Calculated properties

| Formula | Symmetry | Case | Method | Volume [Å^3/atom] |
|---|---|---|---|---|
| Ge₂BiAsTe₅ | P3m1 | P3m1 site ordering, fraction of unlike pairs = 40% | rev-vdW-DF2 | 29.4 |
| PtIrSi2 | Pmn21 | +1% biaxial strain in the (001) plane | DFT (PBEsol) | 14.7 |
| CsSnIBr₂ perovskite | P4/mmm | ε_[110] = -2%, uniaxial | PET-MAD-S 1.6 (machine-learned potential) | 41.9 |
| Zn₃InAlO₆ | R3m | - | DFT (r2SCAN) | 11.5 |